DFT results

GeC3Si12 (space group I-4m2) | PET-MAD-S 1.6 (machine-learned potential) | shear modulus (Hill average) 71.28 GPa | Young's modulus (Hill average) 176.7 GPa | highest zone-centre vibration of the computed cell 686.4 cm⁻¹ | energy of mixing from GeSi3 and CSi3 in the P-4m2 structure 74.67 meV/atom
Sn4SSe7 (space group Pm), sheet, 2 layers | PBE+D3(BJ) | computed smallest direct gap 0.726 eV
Na$_2$Li$_2$TaNb$_3$O$_{12}$ (space group R3) | r2SCAN+D3(BJ) | hole mass (harmonic mean over directions) 2.639 m_e
wurtzite ZnS (space group P63mc), (11-20) surface, 7.7 Å film | HSE06@PBE | computed smallest direct gap 3.869 eV [lab value: bulk ZnS (2H, P63mc): band gap = 3.91 eV (2 K, gap at Gamma)]
epsilon-TiH$_2$ (space group I4/mmm), (101) facet, t$_{film}$ = 7.6 Å | PET-OMAD-S (machine-learned potential) | surface energy 1.37 J/m²
TiTaSi$_4$ (space group F222), Mo$_{\mathrm{Ti}}$ center, sublattice concentration 1/6 | PET-OMat-S (machine-learned potential) | substitution energy 0.32 eV
IrCo$_6$ (space group C2/m), (100) facet, t$_{film}$ = 4.1 Å | DFT (PBEsol) | net magnetic moment 1.53 μB per atom
FeCoPt2 (space group Pmmm), (110) surface, 8.8 Å film | DFT (PBEsol) (remark: doubtful: it includes the strain energy of another functional's geometry) | surface energy 2.08 J/m²
SnSiO$_4$ (space group I-4), (100) facet, t$_{film}$ = 10.5 Å | HSEsol | computed band gap 4.29 eV
In$_6$AsP$_2$Sb$_3$ (space group P31m), (10-10) facet, t$_{film}$ = 13.4 Å | DFT (PBE) | computed band gap 0.45 eV
LiNbO3-type LiTaO$_3$, Mg$_{\mathrm{Li}}$ center, sublattice concentration 1/8 | DFT (PBEsol) | substitution energy 0.27 eV
ScInAl$_2$N$_4$ (space group Pm), O$_{\mathrm{N}}$ center (next to 3 Al and 1 In), sublattice concentration 1/16 | MACE-MPA-0 (machine-learned potential) | substitution energy -2.22 eV
macedonite (PbTiO$_3$), H$_{\mathrm{i}}^{0}$ center, 30-atom simulation cell | DFT-LDA (remark: doubtful) | net spin moment of the cell 0.000 μB | largest spin moment on one atom 0.000 μB
Fe$_6$SnGe$_2$Si$_3$ (space group P3m1) | PET-OMat-S (machine-learned potential) | formation energy -0.19 eV per atom
HfWO$_4$ (space group Pc) | PET-MAD-S 1.6 (machine-learned potential) | volume 10.9 Å³ per atom
InAlP$_2$ (space group Pmn2$_1$), (100) facet, t$_{film}$ = 6.0 Å | HSE06@PBE | ionization potential 5.96 eV
TiTaCN (space group R3m), V$_{\mathrm{Ti}}^{0}$ center, pure-element reservoirs, 28-atom supercell | DFT (PBEsol) | formation energy 4.31 eV
ZnTiSb$_2$ (space group R3m), 2D form, 4 monolayers | optB88-vdW (remark: doubtful) | electron affinity 4.50 eV
CdZnO$_2$, film, in (11-20) orientation,, slab thickness of about 8 Å, surface indexed in the ordered cell | DFT (PBEsol) | lattice constant a 5.637 Å | lattice constant b 5.853 Å | mean distance to the nearest neighbour 1.983 Å | height between the outermost atoms 7.171 Å
CuTiO$_2$ (space group R-3m) | DFT (PBEsol) | lattice constant a 2.909 Å | lattice constant c 17.88 Å | density 5.453 g/cm³ | mean distance to the nearest neighbour 1.899 Å | shortest distance between two atoms 1.859 Å
CsRbMg$_2$Cl$_6$ (space group P-6m2) | r2SCAN meta-GGA | hole mass (harmonic mean over directions) 2.130 m_e
ZrSnO$_4$ (space group I4$_1$/amd) | rigid-ion Morse (force field) | volume 13.5 Å³ per atom
fcc Co, (111) facet, t$_{film}$ = 16.2 Å | DFT-LDA | work function 5.37 eV [lab value: Co (fcc, Fm-3m): work function = 5 eV]
GaAl (space group R-3m), (10-10) facet, t$_{film}$ = 5.0 Å | DFT (PBEsol) (remark: doubtful) | density of states within about 0.2 eV of the Fermi level 0.396 states/eV per atom
Nb$_2$CS$_2$, N$_{\mathrm{C}}$ center in a sheet, x_N = 25% | DFT (PBEsol) | height between the outermost atoms 5.630 Å | mean distance from the doped site to its 6 nearest neighbours 2.259 Å | change in area per atom 0.528 %
1T'-TaTe$_2$ | DFT (PBEsol) | density of states within about 0.4 eV of the Fermi level 0.367 states/eV per atom
rutile TiO2 (space group P42/mnm), (110) surface, 6.5 Å film | DFT (PBE) (remark: doubtful: it includes the strain energy of another functional's geometry) | surface energy 0.25 J/m² [lab value: TiO2 (rutile, P42/mnm): mean surface energy = 2.2 J/m² (surface enthalpy)]
LuSc$_5$Ta$_2$O$_{14}$ (space group C2) | WC (remark: doubtful: it includes the strain energy of another functional's geometry) | energy of mixing from Lu3TaO7 and Sc3TaO7 in the C2221 structure -15.90 meV/atom
Hf2NbTi2C5 (space group Imm2) | DFT (PBE) (remark: doubtful: it includes the strain energy of another functional's geometry) | formation energy -0.87 eV per atom
OsSbS (space group P21/c), (001) surface, 11.6 Å film | r2SCAN meta-GGA | work function 4.67 eV
ZnTe, Sb$_{\mathrm{Te}}$ center, sublattice concentration 1/16 | DFT (PBE) (remark: doubtful) | substitution energy 1.46 eV
AgCuAl$_2$ (space group P4mm), (110) facet, t$_{film}$ = 6.0 Å | DFT (PBEsol) | surface energy 1.21 J/m²